Simulation summary

transition-state theory on r²SCAN+rVV10 run on clean copper (111) surface, (cyclopentadienyl)tris(dimethylamido)hafnium adsorbed on a full inhibitor layer of pivalic acid (bound by tBuCOOH → C5H9O2* + ½ H2; 3.4 per nm²), less one molecule per cell,, 1.48 nm² supercell, gas pressure 10 Pa (remark: not checked against measurements; the inhibitors move aside, over an unknown barrier; with estimated vibrations) finished: log10(equilibrium coverage) of the molecularly adsorbed species at 250 °C, as a fraction of sites and with reactions neglected = -3.4
RPBE//rev-vdW-DF2 run on Mo(C6H6)2 adsorbed on Mo(321) (remark: the same calculation in rev-vdW-DF2 missed its lab check) finished: energy of adsorption (negative = exothermic) = -2.11 eV, formation energy referenced to solid Mo and gas-phase CH₄ and H₂ = 13.74 eV
optB88-vdW//rev-vdW-DF2 run on the reaction Ta(HN(CH3)2)(NH)* → Ta(NH)* + HN(CH3)2* on N-terminated ε-TaN(10-11) (remark: this method puts whole depositions too far uphill) finished: reaction energy with each species adsorbed separately = -0.26 eV
rev-vdW-DF2 run on C–N bond cleavage in chemisorbed CN, leaving C and N adatoms on Ru(0001) (remark: the barrier may be too low, as DFT didn't follow the whole path) finished: C-N separation at the saddle point for the dissociating bond = 1.90 Å, ν_imag of the transition state (magnitude, slab frozen) = 304 cm^-1, net QTAIM charge on the adsorbate in the transition state = -1.17 e, zero-point energy correction to the forward activation energy = -0.06 eV
r²SCAN with HSE06 band edges run on ordered Ga₀.₁₂₅Al₀.₈₇₅N (Cm), interstitial Co, chemically ordered alloy, growth conditions giving the lowest formation energy, Δμ(Co) = -0.12 eV with respect to elemental Co (remark: a lower state may be missing; not checked against measurements) finished: formation energy in the +2 charge state with the Fermi level at the valence band maximum = 1.07 eV, formation energy in the +1 charge state with the Fermi level at the valence band maximum = 2.39 eV, formation energy in the 0 charge state with the Fermi level at the valence band maximum = 6.19 eV, formation energy in the -1 charge state with the Fermi level at the valence band maximum = 10.48 eV, formation energy in the -2 charge state with the Fermi level at the valence band maximum = 16.02 eV, formation energy in the -3 charge state with the Fermi level at the valence band maximum = 21.70 eV
ωB97M-V//ωB97X-D3(BJ) run on gas-phase reaction NbF₄Cl⁻ → NbF₄ + Cl⁻ (remark: not checked against measurements) finished: 0 K dissociation energy = 2.41 eV
r²SCAN+rVV10 run on Zr₂Al₂O₇ with an amorphous structure, reaction Al-O + NH3 → Al-NH2 + H-O of one molecule with one Al-O bond, one site chosen for a low-lying TS, bond length 1.85 Å, attacked Al neighbors: 5 O, leaving O neighbors: 1 Al + 3 Zr, angles to the bond: 91°, 101°, 110° (remark: this method missed its lab check on reaction energies; a learned potential made the glass; other bonds change too; the search is unsure in glasses with a metal; the attacked bond doesn't fully break) finished: product-state energy with the free molecule plus empty glass as the zero of energy (negative = more stable) = 0.71 eV
transition-state theory on r²SCAN+rVV10 run on clean tungsten (110) surface, CF3COOH adsorbed, 1.13 nm² periodic slab model finished: molecular desorption activation energy from the local Arrhenius slope at 250 °C = 2.46 eV, log10 of the desorption prefactor of the molecularly adsorbed species in s⁻¹ at 250 °C = 18.7, common logarithm of k_des in s⁻¹ for the molecularly adsorbed species leaving intact at 150 °C = -10.6, common logarithm of k_des in s⁻¹ for the molecularly adsorbed species leaving intact at 250 °C = -5.0, common logarithm of k_des in s⁻¹ for the molecularly adsorbed species leaving intact at 350 °C = -1.2, common logarithm of k_des in s⁻¹ for the molecularly adsorbed species leaving intact at 450 °C = 1.5
GGA-PBEsol run on Mg and Ta co-doped wurtzite AlN (25% and 12.5% of cation sites, respectively), (0001) thin film under -3% biaxial strain, one quasirandom Al₃₀Mg₁₂Ta₆N₄₈ supercell (remark: the same calculation in r2SCAN+rVV10 missed its lab check) finished: k_t² = 5.7 %
r²SCAN+rVV10//rev-vdW-DF2 run on conversion of surface-bound IrCl(CO)₃ and BH₂ into surface-bound Ir(CO)₃ and BH₂Cl on Ir(111) (remark: the same calculation in rev-vdW-DF2 missed its lab check; only an estimate, as no saddle converged; further bonds break past the saddle) finished: reaction barrier referenced to the separately adsorbed reactants = 0.62 eV
r²SCAN+rVV10 run on hydroxylated monoclinic HfO₂(001) with 7.6×10¹⁴ cm⁻² bridging OH groups, reaction O-H* + HfCl4 → O-HfCl3* + HCl (first ligand exchange), 1.06 nm² simulation cell finished: ZPE(adsorbed state before reaction) − ZPE(separated reactants) = 0.03 eV, ΔZPE of reaction (separated reactants → separated products) = -0.10 eV
B2GP-PLYP-D3(BJ)//ωB97X-D3(BJ) run on gas-phase DEA channel InCl₂(OH) + e⁻ → InCl₂⁻ + OH (remark: not checked against measurements) finished: thermochemical threshold at 0 K = 0.09 eV
scalar-relativistic Hartree-Fock run on neutral Na atom interacting with a neutral Mn atom in vacuum, lowest electronic state found, unrestricted calculation (remark: unlike r2SCAN's) finished: 2M_S at R = 1.1 Å = 4, 2M_S at R = 1.2 Å = 6, 2M_S at R = 1.3 Å = 6, 2M_S at R = 1.4 Å = 6, 2M_S at R = 1.5 Å = 6, 2M_S at R = 1.6 Å = 6
DFT-LDA run on tetragonal (P42/nmc) HfO2 with Be on 9.38% of the cation sites and compensating vacancies on 4.69% of the O sites, stress-free, one quasi-random Hf29Be3O61 cell (remark: the same calculation in r2SCAN+rVV10 missed its lab check; the tetragonal cell is distorted, and is tetragonal only on average) finished: tr(ε^S)/3 (static, relative) = 25.3, minimum principal value of the static relative permittivity tensor at fixed strain = 19.8, intermediate principal low-frequency dielectric constant at constant strain, ionic plus electronic = 24.9, largest principal static εr at constant strain = 31.2
ωB97M-V/SMD//B3LYP-D4 run on Ge-Te bond breaking by H2O in the water-solvated GeH₂(OH)-TeGeH₃ cluster model of GeTe, +3 explicit H2O, pure H2O, direct, no adduct (remark: this method missed its lab check) finished: in vacuo electronic energy contribution to the free energy of activation at 25 °C = 41.2 kJ mol⁻¹, continuum solvation contribution to ΔG‡ at 25 °C = -20.4 kJ mol⁻¹, ZPE part of the Gibbs barrier (25 °C) = 1.1 kJ mol⁻¹, thermal enthalpy contribution to the Gibbs free energy of activation at 25 °C = -1.7 kJ mol⁻¹, entropic contribution (−TΔS‡) to the Gibbs free energy of activation at 25 °C = 47.5 kJ mol⁻¹
HSE06 ΔSCF on r²SCAN+rVV10 geometries run on bare Si(100), with buckled dimers (p(2×2)), surface Si atom (bonded to 2 Si, and to Cl and Nb of the adsorbate; 0.2 Å above the adsorbate-free surface's top heavy atom) beside reacted NbCl5 (split into Cl2Nb (on Si) and 3 × Cl (on Si)), coverage 0.85 per nm² (remark: its lab check passed, but had no case like this; other products may be lower) finished: Si 2p3/2 BE (vs. E_vac of the adsorbate-free surface, one-point calibration to experiment) = 105.00 eV, silicon 2p3/2 core-electron binding energy shift (ΔCEBE) from the same level in the substrate = 0.71 eV
HSE06 ΔSCF on r²SCAN geometries run on indium gallium zinc oxide (P2/m), Mg substitutional on Zn, Ga and Zn ordered in rows, charge 0, atom: O with 2 Ga at 1.87 to 2.16 Å, 1 Mg at 1.97 Å and 1 Zn at 1.98 Å, 2.0 Å from the defect (remark: such values missed their lab check) finished: O 1s BE shift referenced to the same crystallographic site in the pristine host = -0.11 eV, O 1s binding energy minus its site-averaged value in the defect-free lattice = -0.05 eV
RPBE on rescaled rev-vdW-DF2 geometries run on N_Ta defect 2.2 Å below the Ta(110) surface, N does not stay on-site when relaxed (remark: the same calculation in rev-vdW-DF2 missed its lab check on pure metals; metastable, as a structure with a displaced host atom lies over 1 eV lower) finished: E_subst for N replacing Ta, with μ(N) = E(NH₃, gas) − (3/2)E(H₂, gas) and μ(Ta) = E(solid Ta) per atom = 1.13 eV, energy change on moving the impurity to this site from an equivalent site 4.6 Å below the surface = 0.03 eV
HISS run on (Ga2Al)≡N• dangling bond near the Si₃N₄/polar Al₀.₂₅Ga₀.₇₅N interfaces, 1.0 Å into the Al0.25Ga0.75N from interface 2, the N face, (000-1), of Al0.25Ga0.75N against Si3N4, total charge 0, reaction: N• + H2 → N-H + H (remark: one path at one site in one model; the dangling bond's spin starts on another atom; the bonds that change differ from those named; the released atom ends up bonded, not free; an end point may not be fully relaxed; the path dips below its start; not checked against measurements) finished: energy of the initial state with respect to the neutral dangling bond plus free H₂ = 0.58 eV
transition-state theory on ωB97M-V//PBE0-D3(BJ) run on gas-phase reaction Rh(MeCp)(C2H4)2 + H2 → RhH(C2H4)2 + MeCpH (remark: not checked against measurements; oxidative addition wasn't searched) finished: log10(k′/s⁻¹), with k′ the pseudo-first-order rate constant at 100 Pa co-reactant and 200 °C = -15.1, log10(k′/s⁻¹), with k′ the pseudo-first-order rate constant at 100 Pa co-reactant and 300 °C = -11.8, log10(k′/s⁻¹), with k′ the pseudo-first-order rate constant at 100 Pa co-reactant and 400 °C = -9.4
r2SCAN meta-GGA run on zinc-blende InP (F-43m), N on P's site next to O on P's site, charge 0, Cs symmetry, local vibrational mode: the 2nd highest of 6 finished: harmonic wavenumber ν̃ = 444 cm^-1, harmonic frequency calculated in the 64-atom host supercell with one k-point = 443 cm^-1, harmonic vibrational frequency with the defect's ¹⁴N replaced by ¹⁵N = 430 cm^-1
rev-vdW-DF2//r²SCAN+rVV10 run on pristine TiN(100), reaction APTES → Si(OEt)2(C3H8N)* + OEt* (APTES = (3-aminopropyl)triethoxysilane), 1.16 nm² periodic slab model (remark: not checked against measurements; the product is barely a minimum) finished: ΔEr for forming the adsorbed products from the non-interacting reactants = -1.74 eV
r²SCAN+rVV10 run on normal-density amorphous SiO₂ generated by bond switching, reaction Si-O + NH3 → Si-NH2 + H-O of one molecule with one Si-O bond, TS structure for a 1.61 Å scissile bond chosen as representative, where the attacked silicon has 4 O ligands and the leaving oxygen binds 2 Si at 132° to the bond (remark: the glass is a bond-switching model; the attacked bond doesn't fully break) finished: Bader charge on the attacked Si atom = 3.24 e, net atomic charge of the leaving O from Bader analysis = -1.52 e, q_Bader(N of the molecule) = -1.55 e, Bader effective charge of the H atom that undergoes transfer = 0.63 e
ωB97M-V//PBE0-D3(BJ) run on the gas-phase reaction SiEtCl3 → SiEtCl2 + Cl finished: bond dissociation enthalpy (BDE) at 298 K = 475.5 kJ mol⁻¹, free energy change ΔG for the reaction at 298 K, 1 bar = 434 kJ mol⁻¹, free energy change ΔG for the reaction at 500 K, 1 bar = 405 kJ mol⁻¹, free energy change ΔG for the reaction at 700 K, 1 bar = 376 kJ mol⁻¹